Simulation summary

formula	symmetry	case	method	remark	result
monoclinic HfO2	P2_1/c	Ba_Hf–Nb_Hf, charge -2, spin 1/2, about C1 symmetry, nucleus: Nb with 7 O at 1.92 to 2.38 Å, part of the defect and with the most spin	HSE06	transition-metal guests' couplings missed their lab check; much of the isotropic part may be the PAW potential's error; the PAW potential put a test molecule's isotropic part far off; the orbital term is left out, and may be large	isotropic hyperfine parameter a(⁹³Nb) -265 MHz
monoclinic ZrO2	P2_1/c	Nb_Zr–Y_Zr, charge +1, spin 1/2, about C1 symmetry, nucleus: Nb with 7 O at 1.89 to 2.28 Å, part of the defect, 3.69 Å from the atom with the most spin	PBEsol on HSE06 geometries	transition-metal guests' couplings missed their lab check	isotropic hyperfine parameter a(⁹³Nb) -3.29 MHz; axial part (A∥ − A_iso)/2 of the niobium-93 hyperfine tensor 0.23 MHz